First-principles data

HSE06-D3(BJ)//r2SCAN+rVV10 run on β-phase Si3N4 (0001) facet with areal densities [Cl] = 6.0 nm⁻² and [NH] = 6.0 nm⁻², butanethiol adsorbed, in-plane cell area 1.50 nm² (remark: not checked against measurements) finished: energy of molecular adsorption, with negative values meaning bound = -0.43 eV
HSE06-D3(BJ)//r2SCAN+rVV10 run on dehydrated surface of amorphous SiO2 bearing strained, exposed Si centers and 1.4 free OH groups per square nanometer, MoCl5 adsorbed on a full inhibitor layer of (dimethylamino)trimethylsilane (bound by SiMe3(NMe2) → SiC3H9* + C2H6N*; 0.7 per nm²), in-plane cell area 1.45 nm² (remark: not checked against measurements; one patch of a glass that a learned potential made; the slab has a lower form) finished: energy of molecular adsorption, with negative values meaning bound = -0.99 eV
ωB97M-V//r2SCAN+rVV10 run on amorphous HfO2 with 6.7 OH/nm², tetrakis(tert-butoxo)hafnium adsorbed on a full inhibitor layer of trimethoxy(propyl)silane (bound by Si(nPr)(OMe)3 + H* → SiC5H13O2* + CH4O; 2.5 per nm²), less one molecule per cell,, in-plane cell area 1.19 nm² (remark: not checked against measurements; crowded by its periodic images; one patch of a glass that a learned potential made) finished: energy of molecular adsorption, with negative values meaning bound = -1.29 eV
r2SCAN+rVV10 run on clean ruthenium (0001) surface, HfCl4 adsorbed on a full inhibitor layer of trimethylamine (bound by NMe3 → C3H8N* + ½ H2; 3.2 per nm²), less one molecule per cell,, in-plane cell area 1.57 nm² (remark: not checked against measurements) finished: energy of molecular adsorption, with negative values meaning bound = -2.49 eV
optB88-vdW//r2SCAN+rVV10 run on bare TiN(100), tricarbonyl(trimethylenemethane)ruthenium adsorbed on a full inhibitor layer of pyridine (bound by pyridine → C5H4N* + ½ H2; 4.5 per nm²), 1.78 nm² cell (remark: not checked against measurements; its electronic state is in doubt) finished: energy of molecular adsorption, with negative values meaning bound = -0.54 eV
optB88-vdW//r2SCAN+rVV10 run on amorphous Al2O3 with 7.2 OH per nm², MoCl5 adsorbed on a full inhibitor layer of 1,3-diisopropylimidazol-2-ylidene (bound by IiPr → IiPr*; 0.9 per nm²), 1.11 nm² cell (remark: not checked against measurements; one patch of a glass that a learned potential made; the slab has a lower form) finished: energy of molecular adsorption, with negative values meaning bound = -2.21 eV
rev-vdW-DF2//r2SCAN+rVV10 run on bare Mo(110), trimethylindium adsorbed on a full inhibitor layer of aniline (bound by aniline → C6H6N* + ½ H2; 2.6 per nm²), less one molecule per cell,, 1.54 nm² cell (remark: not checked against measurements) finished: energy of molecular adsorption, with negative values meaning bound = -1.87 eV
HSE06-D3(BJ)//r2SCAN+rVV10 run on amorphous TiO2 with 4.1 OH/nm², tetrakis(dimethylamido)hafnium adsorbed on a full inhibitor layer of (dimethylamino)trimethylsilane (bound by SiMe3(NMe2) + H* → SiC3H9* + C2H7N; 3.4 per nm²), in-plane cell area 1.46 nm² (remark: not checked against measurements; one patch of a glass that a learned potential made) finished: energy of molecular adsorption, with negative values meaning bound = -0.71 eV
rev-vdW-DF2//r2SCAN+rVV10 run on clean copper (111) surface, RuO4 adsorbed on a full inhibitor layer of butylamine (bound by BuNH2 → C4H10N* + ½ H2; 6.1 per nm²), less one molecule per cell,, in-plane cell area 1.48 nm² (remark: not checked against measurements) finished: energy of molecular adsorption, with negative values meaning bound = -2.62 eV
r2SCAN+rVV10 run on clean tungsten (110) surface, dicarbonyl(methylcyclopentadienyl)(nitrosyl)molybdenum adsorbed on a full inhibitor layer of acetylacetone (enol) (bound by Hacac → C5H7O2* + ½ H2; 2.7 per nm²), in-plane cell area 1.48 nm² (remark: not checked against measurements) finished: energy of molecular adsorption, with negative values meaning bound = -0.62 eV